{"compound": "CaTi2N3", "space_group": "Immm", "system": "(011) surface", "method": "DFT-r2SCAN", "surface energy [J m-2]": 1.49}
{"compound": "cubic intermetallic TiBe", "space_group": "No. 221", "system": "(111)-oriented surface", "method": "DFT-PBEsol", "surface energy [J m-2]": 2.79}
{"compound": "KNaSe3", "space_group": "Cmc21", "system": "(110) surface", "method": "DFT-r2SCAN", "surface energy [J m-2]": 0.25}
{"compound": "BaAu", "space_group": "Pnma", "system": "(001) surface", "method": "DFT-r2SCAN", "surface energy [J m-2]": 0.47}